Computed values

[r2SCAN+DMFT on the frontier bands at 600 K] pyrochlore Lu2O7V2 (Fd-3m, no. 227), bands: r2scan, kelvin: 600: instantaneous on-site magnetic moment along a single axis from dynamical mean-field theory applied to the frontier bands = 1 Bohr magnetons